Calculated properties

formula & case & functional & remark & result \\
\hline
monoclinic hafnium oxide & defect pair of hafnium-site strontium and an oxygen vacancy (SrHf–VO), O site with 3 Hf ligands, mean bond length 2.08 Å, net spin moment 1 μB when the charge is -1 and 0 μB when it is -2 & hybrid DFT (HSE06) & such values missed their lab check & structural relaxation energy of the q = -1 state from the atomic positions of the q = -2 state 1.01 eV; Huang–Rhys factor in charge state -1, starting from the geometry of charge state -2 30; effective phonon frequency ħΩ for charge state -1 in the -1/-2 configuration coordinate diagram 27 meV; structural relaxation energy of the q = -2 state from the atomic positions of the q = -1 state 0.93 eV; Huang–Rhys factor in charge state -2, starting from the geometry of charge state -1 29; effective phonon frequency ħΩ for charge state -2 in the -1/-2 configuration coordinate diagram 25 meV \\
4H-silicon carbide & defect pair of carbon-site sulfur and a carbon vacancy (SC–VC), hk configuration on C sites, total magnetic moment 1 μ_B for q = +3 and 0 μ_B for q = +2 & HISS & the pair isn't bound at some charges; such values missed their lab check & structural relaxation energy of the q = +3 state from the atomic positions of the q = +2 state 0.66 eV; Huang–Rhys factor in charge state +3, starting from the geometry of charge state +2 14; effective phonon frequency ħΩ for charge state +3 in the +3/+2 configuration coordinate diagram 42 meV; structural relaxation energy of the q = +2 state from the atomic positions of the q = +3 state 0.65 eV; Huang–Rhys factor in charge state +2, starting from the geometry of charge state +3 13; effective phonon frequency ħΩ for charge state +2 in the +3/+2 configuration coordinate diagram 44 meV \\